Computed values

With RPBE//rev-vdW-DF2, we obtain for the reaction Co(acac)3* + H* → Co(acac)2* + Hacac* on Si-terminated CoSi2(111) (Hacac: acetylacetone (enol), acac: acetylacetonate) (remark: this method puts whole depositions too far uphill) a reaction energy (each species adsorbed separately) of -0.02 eV. With rev-vdW-DF2 on r²SCAN+rVV10 geometries, we obtain for the reaction Si-O + H2O → Si-OH + H-O of one molecule with one Si-O bond in Si₂₇C₁₈O₄₅H₅₄ supercell representing low-k OSG (SiCOH) with 2 terminal methyls per 3 Si (for cleavage of one 1.63 Å bond selected for a low transition-state energy, where the attacked Si has 4 O neighbors and the departing O has 2 Si neighbors, with an Si–O–Si angle of 126°) (remark: the same calculation in r2SCAN+rVV10 missed its lab check on reaction energies; the glass is a bond-switching model) a reaction energy (from the free gas and the empty glass, negative if favourable) of -0.25 eV. With rev-vdW-DF2, we obtain for the reaction cyclo[C(CHCH3)CCHCHCH]* → cyclo[C(CHCH2)CCHCHCH]* + H* on Ru(10-15) (remark: not checked against measurements) a reaction energy (each species adsorbed separately) of -0.62 eV. With r²SCAN on r²SCAN+rVV10 geometries, we obtain for the reaction Si-CH3 + NH3 → Si-NH2 + CH4 of one molecule with one Si-CH3 bond in hydrogenated amorphous silicon carbonitride (a-SiCN:H, 39 at.% H, Si₃₆N₂₂C₂₈H₅₄ cell) (one representative site, d(Si–C) = 1.87 Å, attacked Si bound to 2 N + 2 C, leaving C to 3 H + 1 Si, ∠Si–C–X = 110°, 111°, 113°) (remark: the same calculation in r2SCAN+rVV10 missed its lab check on reaction energies; the glass is a bond-switching model) a reaction energy (from the free gas and the empty glass, with the by-product removed to the gas, negative if favourable) of -0.80 eV. Calculations on the reaction Al(iPr-amd)(CH3)* → Al(iPr-amd)* + CH3* on Al/Ni-terminated NiAl(110) (iPr-amd: N,N'-diisopropylacetamidinate) with r²SCAN+rVV10//rev-vdW-DF2 (remark: this method puts whole depositions too far uphill) yield a reaction energy (each species adsorbed separately) of 0.21 eV. Calculations on the surface reaction SiF₃_ads → SiF₂_ads + F_ads on single-crystal W(110) with r²SCAN+rVV10//rev-vdW-DF2 (remark: not checked against measurements) yield a reaction energy (each species adsorbed separately) of 0.28 eV. With PBE0-D3(BJ) on r²SCAN+rVV10 geometries, we obtain for the reaction B-N + HF → B-F + H-N of one molecule with one B-N bond in sp²-bonded a-BN (at one 1.51 Å bond selected for low product energy, attacked B coordinated by 3 N, leaving N by 3 B, B–N–B angles of 105° and 135° to the breaking bond) (remark: the same calculation in r2SCAN+rVV10 missed its lab check on reaction energies; the glass is a bond-switching model; the molecule splits at another bond first) a reaction energy (from the free gas and the empty glass, negative if favourable) of -3.72 eV. Calculations on CCHCHCHC(a) → CCHCHCC(a) + H(a) on Al₃Sc(111)-Al/Sc with rev-vdW-DF2 (remark: not checked against measurements) yield a reaction energy (each species adsorbed separately) of 0.43 eV. With r²SCAN on r²SCAN+rVV10 geometries, we obtain for the reaction Si-Si + HCl → Si-Cl + H-Si of one molecule with one Si-Si bond in hydrogenated amorphous silicon-carbon alloy (a-SiC:H) with 42 at.% H (model composition Si₄₀C₄₄H₆₀) (typical-bond average, N = 3) (remark: the same calculation in r2SCAN+rVV10 missed its lab check on reaction energies; the glass is a bond-switching model; many such bonds gave no path) a reaction energy (from the free gas and the empty glass, negative if favourable) of 0.38 eV. Calculations on the reaction O-Hf(NEtMe)3* + MeNH2 → O-Hf(NHMe)(NEtMe)2* + HNEtMe (co-reactant's ligand exchange; following O-H* + Hf(NEtMe)4 → O-Hf(NEtMe)3* + HNEtMe; the grafted Hf is bonded to one O and one OH of the surface) on hydroxylated α-cristobalite SiO₂(101) with 4.9 single silanols per nm² (periodic surface cell, 1.63 nm²) with RPBE//r²SCAN+rVV10 (remark: not checked against measurements; other bonds change too) yield a reaction energy (from the separated reactants to the separated products) of -1.46 eV and a reaction energy (from the separated reactants to the adsorbed products, before desorption) of -0.22 eV. With rev-vdW-DF2//r²SCAN+rVV10, we obtain for the reaction [C4H9S]* + TiCl4 → Cl* + [C4H9S]TiCl3* at a full inhibitor layer of butanethiol (bound by BuSH → C4H9S* + ½ H2; 5.6 per nm²) on bare TiN(100) (1.78 nm² cell) (remark: not checked against measurements; in the adsorbed product the ligand only bridges to the surface; other bonds change too; the reference layer relaxed to a lower form) a reaction energy (from the separated reactants to the adsorbed products) of 1.70 eV. Calculations on the reaction C2H5S* + H2O → EtSH + OH* at a full inhibitor layer of ethanethiol (bound by EtSH → C2H5S* + ½ H2; 6.1 per nm²) on clean Cu(111) (simulation cell cross-section 1.48 nm²) with rev-vdW-DF2//r²SCAN+rVV10 (remark: r2SCAN+rVV10 missed its lab check on layers' densities and losses) yield a reaction energy (from the separated reactants to the adsorbed products) of 0.90 eV, a reaction energy (from the separated reactants to the separated products) of 1.71 eV, a reaction energy (from the separated reactants to the separated products, with the surface annealed) of 1.24 eV and a desorption energy of the gaseous product of 0.81 eV. With rev-vdW-DF2//r²SCAN+rVV10, we obtain for the reaction Sb (second layer) + Si (top layer) → Sb (top layer) + Si (second layer) (direct exchange between the top two layers; the two bonded atoms swap places directly, with no adatom or vacancy to help) on clean Si(001)-2×1 at an in-plane strain of −3.0% (periodic surface cell, 2.22 nm²) (remark: not checked against measurements) a reaction energy of -1.25 eV. Calculations on the reaction O-[C3H9Si]* + HfCl4 → O-HfCl3* + [C3H9Si]Cl at a full inhibitor layer of (dimethylamino)trimethylsilane (bound by SiMe3(NMe2) + H* → SiC3H9* + C2H7N; 3.4 per nm²) on amorphous TiO₂ with 4.1 OH/nm² (simulation cell cross-section 1.46 nm²) with ωB97M-V//r²SCAN+rVV10 (remark: not checked against measurements; one patch of a glass that a learned potential made) yield a reaction energy (from the separated reactants to the separated products) of -0.64 eV. Calculations on the etch step *MoF3 + *F → MoF4(g) (the Mo is an adatom, and takes F from the terrace) on Mo(110) with 0.9 F per nm² on its terrace (1.12 nm² cell) with RPBE//r²SCAN+rVV10 (remark: not checked against measurements; the open-shell product is less sure) yield a reaction energy (to the separated products) of 2.45 eV. Calculations on C–C bond cleavage in C2* to give 2 C* on Rh(211) with rev-vdW-DF2 (remark: not checked against measurements) yield a reaction energy (each species adsorbed separately) of -0.57 eV. With RPBE//r²SCAN+rVV10, we obtain for the reaction H* + H* → H2(g) (recombinative desorption) at the two atoms of one dimer (Ge-H and Ge-H) on H-covered Si(001)-2×1 (2.36 nm² cell) (remark: not checked against measurements) a reaction energy (to the separated products) of 1.03 eV, a reaction energy (to the adsorbed products, before desorption) of 1.05 eV and a desorption energy of the gaseous product of -0.02 eV. Calculations on the reaction CH2NH2* → CHNH2* + H* on Ru/Si-terminated CsCl-type RuSi(110) with rev-vdW-DF2 (remark: not checked against measurements) yield a reaction energy (each species adsorbed separately) of 0.33 eV. With RPBE//rev-vdW-DF2, we obtain for the reaction Pt(CH3)3(Cp)* → Pt(CH3)3* + (Cp)* on Si-terminated PtSi(011) (axes b < a < c) (remark: this method puts whole depositions too far uphill) a reaction energy (each species adsorbed separately) of -1.53 eV. With r²SCAN+rVV10//rev-vdW-DF2, we obtain for cyclo[CH(SiH₃)CHCHCHCH]_ads → Cp_ads + SiH₃_ads on IrSi(011) (Si termination, b < a < c) (remark: not checked against measurements) a reaction energy (each species adsorbed separately) of -1.00 eV. Calculations on Al(C₂H₅)I₂* → AlI₂* + C₂H₅* on Al-terminated θ-CuAl₂(001) with RPBE//rev-vdW-DF2 (remark: this method puts whole depositions too far uphill) yield a reaction energy (each species adsorbed separately) of 0.13 eV. With optB88-vdW//rev-vdW-DF2, we obtain for the reaction Mo(C6H6)2* → Mo(cyclo[CCHCHCHCHCH])(C6H6)* + H* on Si-terminated Mo3Si(110) (remark: this method puts whole depositions too far uphill) a reaction energy (each species adsorbed separately) of -1.35 eV. Calculations on the reaction N-H* + MoO2Cl2 → N-MoO2Cl* + HCl at a full inhibitor layer of butylamine (bound by BuNH2 → C4H11N*; 1.7 per nm²), less one molecule per cell, on a-Si₃N₄ with 4.3 NH₂/nm² and 4.3 NH/nm² (simulation cell cross-section 1.16 nm²) with rev-vdW-DF2//r²SCAN+rVV10 (remark: not checked against measurements; its edge-sharing tetrahedra may be unusually reactive; one patch of a glass that a learned potential made; the slab has a lower form) yield a reaction energy (from the separated reactants to the separated products) of -0.51 eV. With RPBE//rev-vdW-DF2, we obtain for CH₃NH₂(a) → CH₂NH₂(a) + H(a) on CoAl(110)-Al/Co (remark: not checked against measurements) a reaction energy (each species adsorbed separately) of 0.10 eV. With optB88-vdW//rev-vdW-DF2, we obtain for the reaction Mo(N(CH3)2)* + H* → Mo* + HN(CH3)2* on Si-terminated Mo5Si3(110) (remark: this method puts whole depositions too far uphill) a reaction energy (each species adsorbed separately) of 1.15 eV. With ωB97M-V//r²SCAN+rVV10, we obtain for the reaction Mo(CO)6 → Mo(CO)5* + CO at a full inhibitor layer of iodoethane (bound by EtI + H* → C2H5* + HI; 4.5 per nm²), less one molecule per cell, on amorphous Al₂O₃ with 7.2 OH/nm² (simulation cell cross-section 1.11 nm²) (remark: not checked against measurements; one patch of a glass that a learned potential made; the slab has a lower form) a reaction energy (from the separated reactants to the adsorbed products) of 0.33 eV. With r²SCAN+rVV10, we obtain for the reaction O-H* + Ru(tmm)(CO)3 → O-Ru(CO)3(tmm·H)* (Ru(tmm)(CO)3 = tricarbonyl(trimethylenemethane)ruthenium) at a full inhibitor layer of acetylacetone (enol) (bound by Hacac + OH* → C5H7O2* + H2O; 2.8 per nm²), less one molecule per cell, on OH-terminated wz-CoO(0001), 5.7 bridge-bonded OH per nm², a model for cobalt's native oxide (simulation cell cross-section 1.40 nm²) (remark: not checked against measurements; other bonds change too) a reaction energy (from the separated reactants to the adsorbed products) of -0.62 eV. With optB88-vdW//r²SCAN+rVV10, we obtain for the reaction MoCl5 → MoCl4* + Cl* at a full inhibitor layer of acetic acid (bound by AcOH + OH* → C2H3O2* + H2O; 3.9 per nm²) on amorphous Ta₂O₅ with 4.7 OH/nm² (simulation cell cross-section 1.27 nm²) (remark: not checked against measurements; one patch of a glass that a learned potential made; the reference layer relaxed to a lower form; the slab has a lower form) a reaction energy (from the separated reactants to the adsorbed products) of -0.93 eV. Calculations on the surface reaction Al(CH₃CH(CH₂)CH₃)Cl(ads) → AlCl(ads) + CH₃CH(CH₂)CH₃(ads) on aluminum-terminated Al₃Ta(110) with RPBE//rev-vdW-DF2 (remark: this method puts whole depositions too far uphill) yield a reaction energy (each species adsorbed separately) of 0.59 eV. Calculations on *Al(CH₃)ClF → *Al(CH₃)Cl + *F on Al₃Ti(110) (Al-terminated) with r²SCAN+rVV10//rev-vdW-DF2 (remark: this method puts whole depositions too far uphill) yield a reaction energy (each species adsorbed separately) of 0.48 eV. Calculations on the reaction Ir(hfac)* → Ir* + hfac* on Ir(211) (hfac: hexafluoroacetylacetonate) with RPBE//rev-vdW-DF2 (remark: this method puts whole depositions too far uphill) yield a reaction energy (each species adsorbed separately) of -0.12 eV. With RPBE//rev-vdW-DF2, we obtain for AlHBr₂* ⟶ AlBr₂* + H* at the Al-terminated (110) facet of γ-phase TiAl (remark: this method puts whole depositions too far uphill) a reaction energy (each species adsorbed separately) of -0.39 eV.